PtCsIO6 (P312, #149); HSE06; calculated least direct gap: 3.82 eV; calculated band gap with spin-orbit coupling: 3.59 eV; calculated least direct gap with spin-orbit coupling: 3.59 eV
AgTl2CsTe2 (Pmc2_1, #26); r²SCAN+rVV10; calculated least direct gap: 1.18 eV; calculated band gap with spin-orbit coupling: 0.92 eV
Ba2TeS (P6_3/mmc, #194); r²SCAN+rVV10; calculated least direct gap: 2.20 eV; calculated band gap with spin-orbit coupling: 1.62 eV
Ta5KO13 (Pbcm, #57); HSE06; calculated least direct gap: 4.85 eV; calculated band gap with spin-orbit coupling: 4.79 eV; calculated least direct gap with spin-orbit coupling: 4.81 eV